CdMg2O3 (P3m1, no. 156); ωB97X; theoretical E_g 7.36 eV
K3RbCl4 (Cmmm, no. 65); PET-MAD-S 1.6+D3(BJ) (machine-learned potential); volume 31.5 Å³/atom